Computed values

We ran DFT-PBEsol on the (11-20) surface of CsIrS2 in P63/mmc (9.4 Å film) and found that its surface energy is 0.74 J/m².